compound & symmetry & functional & E_vac − E_VBM (DD-RSH-CAM) [eV] & DD-RSH-CAM electron affinity [eV] \\
\hline
monoclinic BaSF(111) surface & C2/m & DD-RSH-CAM, as a correction to r²SCAN & 5.60 & 0.69 \\